Computed values

trigonal Al4GaInAs6 (#156), Al_As^× (site 2 of 6), 48-atom cell | DFT-LDA (remark: doubtful) | total spin magnetic moment of the cell 0.145 μ_B | max. atomic spin moment m<sub>s</sub> 0.013 μ_B
Hf<sub>2</sub>NiP (P2<sub>1</sub>/m), (010) surface plane, 7.1 Å slab | MS0 | vacuum work function 3.68 eV
chromium disilicide (CrSi<sub>2</sub>) (Fddd), (001) surface plane, 10.5 Å slab | HSE06 hybrid DFT (remark: doubtful) | theoretical band-gap energy 0.00 eV [experimental value: bulk CrSi2 (phase not stated): band gap 0.3 eV (single crystal, thermal gap from resistivity slope, high-temperature resistivity)]
Ta2WB2 (P4/mbm), (100) surface, 9.1 Å film | vdW-DF3-opt1 | vacuum work function 4.47 eV
Mn<sub>5</sub>Ir (P-62m) | MS-B86bl | mean density of states in a window of roughly ±0.4 eV centred on E<sub>F</sub> 1.190 states/eV per atom
LaHCl<sub>2</sub> (R3m), 2D sheet, N = 3 layers | optB88-vdW | E<sub>vac</sub> − E<sub>CBM</sub> 3.64 eV
Sc3In (Pm-3m), Zn substituting for In, 1 in 8 | SevenNet-0 (machine-learned potential) | ΔE<sub>sub</sub> 0.85 eV
Au<sub>2</sub>Cu<sub>2</sub>SnSb (I4mm), neutral vacancy on the gold sublattice (next to 1 Au, 4 Cu, 4 Sb and 1 Sn), 30-atom host supercell | GGA-PBEsol | mean density of states in a window of roughly ±0.4 eV centred on E<sub>F</sub> 0.347 states/eV per atom